compound & symmetry & case & method & remark & result \\
\hline
α-alumina & - & substitutional manganese on the aluminum site (Mn$_{Al}$), charge -1, 5 unpaired electrons, no free-carrier scattering, 1e20 defects/cm³ & r²SCAN + T-matrix and Boltzmann transport & this method missed its lab check on dopants that give free carriers; leaves out scattering by the defect's spin or reorientation & mean phonon-defect scattering rate τ⁻¹ at 2 THz from the mass perturbation V$_{M}$ alone 0.083 ns⁻¹; mean phonon-defect scattering rate τ⁻¹ at 3 THz from the mass perturbation V$_{M}$ alone 0.51 ns⁻¹; mean phonon-defect scattering rate τ⁻¹ at 4 THz from the mass perturbation V$_{M}$ alone 2.2 ns⁻¹; mean phonon-defect scattering rate τ⁻¹ at 6 THz from the mass perturbation V$_{M}$ alone 36 ns⁻¹; mean phonon-defect scattering rate τ⁻¹ at 8 THz from the mass perturbation V$_{M}$ alone 71 ns⁻¹; mean phonon-defect scattering rate τ⁻¹ at 12 THz from the mass perturbation V$_{M}$ alone 33 ns⁻¹ \\
cubic boron arsenide & - & substitutional nickel on the boron site (Ni$_{B}$), charge -1, 2 unpaired electrons, no free-carrier scattering, 1e20 defects/cm³ & r²SCAN + T-matrix and Boltzmann transport & this method missed its lab check on dopants that give free carriers; leaves out scattering by the defect's spin or reorientation & mean phonon-defect scattering rate τ⁻¹ at 1.5 THz from the mass perturbation V$_{M}$ alone 0.10 ns⁻¹; mean phonon-defect scattering rate τ⁻¹ at 2 THz from the mass perturbation V$_{M}$ alone 0.36 ns⁻¹; mean phonon-defect scattering rate τ⁻¹ at 3 THz from the mass perturbation V$_{M}$ alone 2.8 ns⁻¹; mean phonon-defect scattering rate τ⁻¹ at 4 THz from the mass perturbation V$_{M}$ alone 20 ns⁻¹; mean phonon-defect scattering rate τ⁻¹ at 6 THz from the mass perturbation V$_{M}$ alone 18 ns⁻¹; mean phonon-defect scattering rate τ⁻¹ at 8 THz from the mass perturbation V$_{M}$ alone 8.5 ns⁻¹ \\
beta-Ga2O3 & C2/m & As on Ga's site, octahedral Ga site, charge +2, no free-carrier scattering, 1e20 defects/cm³ & r²SCAN + T-matrix and Boltzmann transport & this method missed its lab check on dopants that give free carriers; the longest shear waves are probably too slow & mean phonon-defect scattering rate τ⁻¹ at 1 THz from the mass perturbation V$_{M}$ alone 0.00045 ns⁻¹ \\
4H-silicon carbide & - & substitutional platinum on the carbon site (Pt$_{C}$), 4H polytype, quasi-cubic (k) C site, neutral, 1e20 defects/cm³ & PBEsol (partly with r²SCAN force constants) + T-matrix and Boltzmann transport & the same calculation in r2SCAN missed its lab check; from a small supercell, whose images affect the defect strongly & mean phonon-defect scattering rate τ⁻¹ at 2 THz from the mass perturbation V$_{M}$ alone 6.2 ns⁻¹; mean phonon-defect scattering rate τ⁻¹ at 3 THz from the mass perturbation V$_{M}$ alone 99 ns⁻¹; mean phonon-defect scattering rate τ⁻¹ at 4 THz from the mass perturbation V$_{M}$ alone 820 ns⁻¹; mean phonon-defect scattering rate τ⁻¹ at 6 THz from the mass perturbation V$_{M}$ alone 110 ns⁻¹; mean phonon-defect scattering rate τ⁻¹ at 8 THz from the mass perturbation V$_{M}$ alone 59 ns⁻¹; mean phonon-defect scattering rate τ⁻¹ at 12 THz from the mass perturbation V$_{M}$ alone 87 ns⁻¹ \\
w-aluminum nitride & - & substitutional scandium on the aluminum site (Sc$_{Al}$), neutral, 1e20 defects/cm³ & PBEsol (partly with r²SCAN force constants) + T-matrix and Boltzmann transport & the same calculation in r2SCAN missed its lab check & mean phonon-defect scattering rate τ⁻¹ at 2 THz from the mass perturbation V$_{M}$ alone 0.064 ns⁻¹; mean phonon-defect scattering rate τ⁻¹ at 3 THz from the mass perturbation V$_{M}$ alone 0.37 ns⁻¹; mean phonon-defect scattering rate τ⁻¹ at 4 THz from the mass perturbation V$_{M}$ alone 1.5 ns⁻¹; mean phonon-defect scattering rate τ⁻¹ at 6 THz from the mass perturbation V$_{M}$ alone 20 ns⁻¹; mean phonon-defect scattering rate τ⁻¹ at 8 THz from the mass perturbation V$_{M}$ alone 29 ns⁻¹; mean phonon-defect scattering rate τ⁻¹ at 12 THz from the mass perturbation V$_{M}$ alone 24 ns⁻¹ \\
zinc-blende gallium phosphide & F-43m, cubic & substitutional hafnium on the gallium site (Hf$_{Ga}$), charge +1, no free-carrier scattering, 1e20 defects/cm³ & r²SCAN + T-matrix and Boltzmann transport & this method missed its lab check on dopants that give free carriers & mean phonon-defect scattering rate τ⁻¹ at 0.5 THz from the mass perturbation V$_{M}$ alone 0.024 ns⁻¹; mean phonon-defect scattering rate τ⁻¹ at 1 THz from the mass perturbation V$_{M}$ alone 0.53 ns⁻¹; mean phonon-defect scattering rate τ⁻¹ at 1.5 THz from the mass perturbation V$_{M}$ alone 5.6 ns⁻¹; mean phonon-defect scattering rate τ⁻¹ at 2 THz from the mass perturbation V$_{M}$ alone 78 ns⁻¹; mean phonon-defect scattering rate τ⁻¹ at 3 THz from the mass perturbation V$_{M}$ alone 41 ns⁻¹ \\
indium gallium zinc oxide & R3m, rhombohedral & substitutional arsenic on the gallium site (As$_{Ga}$), ordered model, charge +2, no free-carrier scattering, 1e20 defects/cm³ & r²SCAN + T-matrix and Boltzmann transport & this method missed its lab check on dopants that give free carriers; the real, disordered material conducts heat much less well & mean phonon-defect scattering rate τ⁻¹ at 0.5 THz from the mass perturbation V$_{M}$ alone 3.2e-05 ns⁻¹; mean phonon-defect scattering rate τ⁻¹ at 1 THz from the mass perturbation V$_{M}$ alone 0.00050 ns⁻¹; mean phonon-defect scattering rate τ⁻¹ at 1.5 THz from the mass perturbation V$_{M}$ alone 0.0027 ns⁻¹; mean phonon-defect scattering rate τ⁻¹ at 2 THz from the mass perturbation V$_{M}$ alone 0.0084 ns⁻¹; mean phonon-defect scattering rate τ⁻¹ at 3 THz from the mass perturbation V$_{M}$ alone 0.017 ns⁻¹; mean phonon-defect scattering rate τ⁻¹ at 4 THz from the mass perturbation V$_{M}$ alone 0.13 ns⁻¹ \\
diamond (carbon) & - & oxygen substitutional (O$_{C}$), neutral, 2 unpaired electrons, 1e20 defects/cm³ & r²SCAN + T-matrix and Boltzmann transport & this method missed its lab check; leaves out scattering by the defect's spin or reorientation & mean phonon-defect scattering rate τ⁻¹ at 4 THz from the mass perturbation V$_{M}$ alone 0.0048 ns⁻¹; mean phonon-defect scattering rate τ⁻¹ at 6 THz from the mass perturbation V$_{M}$ alone 0.026 ns⁻¹; mean phonon-defect scattering rate τ⁻¹ at 8 THz from the mass perturbation V$_{M}$ alone 0.091 ns⁻¹; mean phonon-defect scattering rate τ⁻¹ at 12 THz from the mass perturbation V$_{M}$ alone 0.64 ns⁻¹; mean phonon-defect scattering rate τ⁻¹ at 16 THz from the mass perturbation V$_{M}$ alone 4.0 ns⁻¹; mean phonon-defect scattering rate τ⁻¹ at 24 THz from the mass perturbation V$_{M}$ alone 10 ns⁻¹ \\